Computed values

compound & symmetry & case & functional & remark & result \\
\hline
interstitial H in amorphous Sn-Zn-O with an Sn/Zn atomic ratio of 1/1 & - & 155-atom sample no. 5 & DD-PBE0 & a learned potential made the glass; not checked against measurements & energy below the CB edge at which the formation energies of the most stable +1 site and the most stable -1 site cross (hydride only for charge -1) -0.61 eV; trap depth below EC of the (+1/-1) level, with the energetically preferred site taken for each charge -0.32 eV \\
BN & - & recoiling B atom, hexagonal BN structure, bonded to 3 N, 192-atom cell at 0 K, at r2SCAN+rVV10's lattice, kicked along [1 -0.49 -0.51 -0.02], 31° from pointing at a bonded neighbour, on a line that passes 0.1 Å from the B atom 2.5 Å ahead, one trajectory after a recoil of 67.5 eV & r²SCAN molecular dynamics & - & kinetic energy of the primary knock-on atom at 22.55 fs 1.00 eV; kinetic energy of the primary knock-on atom at 33.96 fs 0.35 eV; kinetic energy of the primary knock-on atom at 50.72 fs 1.31 eV; kinetic energy of the primary knock-on atom at 76.82 fs 0.93 eV; kinetic energy of the primary knock-on atom at 115.81 fs 0.72 eV; kinetic energy of the primary knock-on atom at 171.32 fs 0.27 eV \\
MgSe₈Zn₇ & F-43m, no. 216 & Al_Zn center, an ordered alloy, on the 24g site with 4 Se neighbours at a mean 2.46 Å, in the growth that favours it most, with chemical potentials relative to the elements of -0.07 eV for Al and 0 eV for Zn & r²SCAN with HSE06 band edges + a hydrogenic model with r²SCAN's band mass & not checked against measurements & formation energy E_f of the defect with charge 0 for a Fermi level at the top of the valence band 0.87 eV \\
α-Al₂O₃ & R-3c, no. 167 & F_O-Zn_Al pair, charge -2, atom: Zn with 3 O at 1.98 to 2.53 Å and 1 F at 2.17 Å, part of the defect & PBEsol ΔSCF on r²SCAN geometries & such values missed their lab check, which had only other elements & Zn 2p binding energy minus that of zinc substituting for aluminum in charge state -1 -0.47 eV \\
cassiterite (O₂Sn) & - & Al_Sn-N_O pair, charge -1, spin 1/2, about C2v symmetry, nucleus: O with 1 Al at 1.97 Å and 2 Sn at 2.04 to 2.05 Å, 2.79 Å from the atom with the most spin, mean of 4 alike & DD-PBE0 on HSE06 geometries & - & isotropic ¹⁷O hyperfine constant A_iso -2.78 MHz; ¹⁷O anisotropic HFCC A_aniso (A∥ = A_iso + 2A_aniso) -2.19 MHz; CQ(¹⁷O) 5.97 MHz; net spin within the atom's Voronoi cell 0.010 electrons \\
polar orthorhombic (Pca21) ZrO2 with Ge on 3.12% of the cation sites and Ce on 3.12% of the cation sites & - & stress-free, one quasi-random Zr30GeCeO64 cell, single domain, axis 1 the long one and 3 along the polarization as counted from fluorite & r²SCAN & not checked against measurements & stiffness matrix element C11 317 GPa; stiffness matrix element C22 376 GPa; stiffness matrix element C33 377 GPa; stiffness matrix element C23 129 GPa; stiffness matrix element C13 97 GPa; stiffness matrix element C12 123 GPa \\
CO on δ-Ni₂Si(100) in the b < a < c setting, Ni-terminated, precovered with Si (15.3 nm⁻²) & - & 1.05 nm² cell & rev-vdW-DF2 & the surface itself rearranges & shortest C–Si bond length between adsorbate and surface 1.84 Å; shortest O–Si bond length between adsorbate and surface 1.75 Å; carbon–oxygen bond length in the adsorbate 1.34 Å \\
zinc-blende GeSi & F-43m, no. 216 & Hg_Si center, an ordered alloy, charge -1, spin 1/2, about Cs symmetry, nucleus: Ge with 3 Si at 2.37 to 2.38 Å and 1 Hg at 2.63 Å, with the most spin & PBEsol on HSE06 geometries & sensitive to the k-mesh; the isotropic part lacks core polarization & ⁷³Ge isotropic HF parameter a -28.2 MHz; ⁷³Ge dipolar hyperfine constant T (A∥ = a_iso + 2T) -11.0 MHz \\
bare Ru(10-10) & - & ordered monolayer of the thiol C12H26S (R-SH → RS* + ½ H2, R = dodecyl), 3.49 molecules per nm², 2 per cell & BEEF-vdW on rev-vdW-DF2 geometries & not checked against measurements & per-molecule reaction energy ΔEr (from the uncoated surface and gaseous reactant, ΔEr < 0 favorable) -2.67 eV; work function of the unfunctionalized surface 4.95 eV \\
H₃O⁺-assisted cleavage of the Hf–N bond in HfF₃-NH₂ (a model cluster for the oxidized hafnium nitride surface) by HF in water & - & 3 further explicit waters, etchant at 1 mol/L, its parts already together, a path on which the metal first binds the new group & ωB97M-V/C-PCM//B3LYP-D4 & this method missed its lab check; includes the metal's uptake of water; the metal may hold too few waters & relative Gibbs energy of the pre-reactive complex (25 °C, separated reactants as zero) -203.4 kJ mol⁻¹; G_rel of the Hf–F bond-forming, H-transfer transition state TS1 (25 °C, zero at separated reactants) -193.8 kJ mol⁻¹; ΔG(INT) relative to isolated reactants (bond unbroken, new metal-bound group other than H₂O, T = 25 °C) -222.8 kJ mol⁻¹; Gibbs energy change from the separated reactants to transition state 2 (Hf–N bond scission accompanied by 2 hydrogen transfers) at 25 °C -167.4 kJ mol⁻¹; ΔG(separated reactants → product complex) at 25 °C -281.1 kJ mol⁻¹ \\
reaction Mo((CH3)3CN)2(N(CH3)2)2(g) + 8/3 SiH3Cl(g) → MoSi2(s) + 2/3 SiCl4(g) + 2 CH3C(CH2)CH3(g) + 2 CH3NCH2(g) + 6 H2(g) + N2(g) & - & - & ωB97M-V with measured sublimation enthalpies and rev-vdW-DF2's formation energy of the solid & this method missed its lab check & enthalpy change of the reaction at 298 K -0.16 eV \\
single Ta adatom at a triangular-microfacet step edge (B step) on the (111) face of Ir & - & - & transition-state theory on RPBE with r²SCAN+rVV10's prefactor & the same calculation in r2SCAN+rVV10 missed its lab check on barriers; the prefactor is assumed, and may be tenfold off & push-out rate per path for descending the step at 25 °C 160000 s⁻¹; push-out rate per path for descending the step at 100 °C 4.5e+06 s⁻¹; push-out rate per path for descending the step at 250 °C 2e+08 s⁻¹; push-out rate per path for descending the step at 400 °C 1.6e+09 s⁻¹ \\
gaseous W(tBu)F5 & - & name: (tert-butyl)pentafluorotungsten & G0W0@ωB97X-D3(BJ)//ωB97X-D3(BJ) & not checked against measurements & ionization energy of occupied level 13, counted from the highest, degenerate levels grouped 16.9 eV; ionization energy of occupied level 14, counted from the highest, degenerate levels grouped 17.3 eV; ionization energy of occupied level 15, counted from the highest, degenerate levels grouped 17.9 eV; ionization energy of occupied level 16, counted from the highest, degenerate levels grouped 18.3 eV; ionization energy of occupied level 17, counted from the highest, degenerate levels grouped 18.9 eV; ionization energy of occupied level 18, counted from the highest, degenerate levels grouped 22.9 eV \\
InGaAs2 & - & recoiling As atom, CuAu-ordered zinc blende structure, bonded to 2 Ga and 2 In, 144-atom cell at 0 K, kicked along [1 -0.03 0.14], 47° from pointing at a bonded neighbour, on a line that passes 1.8 Å from the Ga atom 4.5 Å ahead, one trajectory after a recoil of 11.9 eV & r²SCAN molecular dynamics & - & kinetic energy of the primary knock-on atom at 7.1 fs 11.16 eV; kinetic energy of the primary knock-on atom at 9.2 fs 10.69 eV; kinetic energy of the primary knock-on atom at 13.54 fs 9.52 eV; kinetic energy of the primary knock-on atom at 18.17 fs 8.19 eV; kinetic energy of the primary knock-on atom at 28.57 fs 6.07 eV; kinetic energy of the primary knock-on atom at 40.49 fs 4.78 eV \\
tetragonal (P42/nmc) Hf0.5Zr0.5O2 with Al on 6.25% of the cation sites and Cl on 3.12% of the anion sites & - & stress-free, one quasi-random Hf15Zr15Al2O62Cl2 cell & r²SCAN+rVV10 & the tetragonal cell is distorted, and is tetragonal only on average; the cell is held, and may deform if free & effective frequency of the polar lattice vibrations 175 cm⁻¹ \\
gaseous BHEt & - & name: ethylhydridoboron & binary-encounter-Bethe (BEB) theory on Hartree-Fock orbitals with an ωB97M-V threshold & this method missed its lab check & peak electron-impact total ionization cross section (TICS) 8.12 Å² \\
reaction Ni(tmeda)(C2H5)Cl* → Ni(tmeda)(C2H4)Cl* + H* on Al-terminated Ni2Al3(10-11) & - & tmeda: tetramethylethylenediamine & rev-vdW-DF2 & this method puts whole depositions too far uphill; a bond is so stretched that an adsorbate may be little more than its pieces; a pose with a barely broken bond is lower & reaction energy at infinite separation of the adsorbed species 0.20 eV \\
ZnO:Sc (P6_3mc, N_Sc = 5.9×10²⁰ cm⁻³, substitutional on 1.39% of the Zn sublattice) & - & periodic array of neutral dopants, at the undoped r2SCAN lattice, no spin-orbit coupling & r²SCAN & not checked against measurements & doping shift ΔEv of the lowest-energy component of the split VB edge -0.272 eV; SW of the lowest VBM sublevel 11 %; energy of the second-lowest VBM-derived level in the doped crystal relative to the undoped VBM 0.011 eV; VBM spectral weight (second split component from the bottom) 84 % \\
4H-CSi & - & Mg_Si-Ti_Si pair, 4H polytype, charge -2, C1 symmetry & HSE06 at r²SCAN's lattice & - & average distance between the defect Mg atom and 4 neighboring C atoms 2.085 Å \\
pristine tantalum (110) substrate & - & F atom (in FS; bonded to S) of reacted SF6 (split into FS (on Ta) and 5 × F (on Ta)), coverage 0.81 per nm² & PBEsol ΔSCF on r²SCAN+rVV10 geometries & its lab check passed, but had no case like this; other products may be lower & F 1s BE (vs. EF, one-point calibration to experiment) 683.58 eV \\
Si vacancy with added H near the interface of SiO2 on Si0.75Ge0.25(001) strained to Si & - & 3.5 Å into the Si0.75Ge0.25 from interface 1 & HSE & one site in one model; a nearby site is lower; a lower state of another sort isn't counted; includes a wider rearrangement of the stack; the defect moves or rebonds away from this site; not checked against measurements & H binding energy, EF at the valence band top of Si₀.₇₅Ge₀.₂₅, reference interstitial H 8.3 Å into Si₀.₇₅Ge₀.₂₅, positive when bound 2.43 eV; binding energy (bound if positive) versus interstitial H at a depth of 8.3 Å in Si₀.₇₅Ge₀.₂₅, Fermi energy at mid-gap of Si₀.₇₅Ge₀.₂₅ 2.98 eV \\
α-cristobalite SiO₂(101) surface with 4.9 single silanol groups per nm² & - & band of the O-H stretch of weakly hydrogen-bonded OH bonded to Si (one mode per cell) at the reacting site before the step O-MoCl4* + H2S → O-MoCl3(SH)* + HCl (earlier: MoCl5 binds at O-H and loses Cl as HCl), 1.6 nm² cell & GGA-PBEsol & not checked against measurements & infrared band strength per cell for out-of-plane polarisation 21 km/mol \\
bulk Y2O3 & Ia-3 & etch reaction 1/2 Y2O3(s) + 3 HCl(g) + PEt3(g) → YCl3(PEt3)(g) + 1.5 H2O(g) & RPBE//r²SCAN+rVV10 & only r2SCAN+rVV10 has a lab check's verdict & overall reaction energy per removed atom -0.93 eV \\
Ge dangling bond (backed by three O) with added Cl near the interface of nitrided GeO2 on Ge(001) & - & 5.1 Å into the amorphous GeO2 from interface 1 & HSE & one site in one model; the defect moves or rebonds away from this site; the site was built around H, so may be tight; a lower structure may be missing; not checked against measurements & chlorine binding energy referenced to the free atom for a Fermi level at the germanium valence band edge (positive when bound) 3.29 eV; energy required to remove Cl as a free atom with EF at the center of the Ge bandgap 3.62 eV \\